| compound | space group | method | shear modulus [GPa] | Young's modulus [GPa] |
|---|---|---|---|---|
| indium ruthenium oxide InRuO4 | P21/c | r²SCAN | 82 | 218 |
| intermetallic LiIr3 | Imm2 | r²SCAN | 126 | 325 |
| intermetallic Nd3Ni2Ga3 | Cmcm | r²SCAN | 21 | 58 |
| AcMnO3 | Pm-3m | r²SCAN | 98 | 249 |
| calcium tin oxide Ca2Sn3O8 | R-3m | r2SCAN+rVV10 | 56 | 145 |
| intermetallic Fe4Pt | I4/m | r²SCAN | 86 | 224 |
| Sc5Sb4S | R-3m | r2SCAN+rVV10 | 46 | 114 |
| BaC2O2N2 | R-3c | r2SCAN+rVV10 | 10 | 29 |
| CsPrHgTe3 | Cmcm | r2SCAN+rVV10 | 13 | 32 |
| potassium gold telluride KAuTe | P63/mmc | r²SCAN | 16 | 41 |
| barium ruthenium germanide BaRu2Ge2 | Fddd | r²SCAN | 39 | 104 |
| CsSbSe2 | P21/c | r²SCAN | 8 | 20 |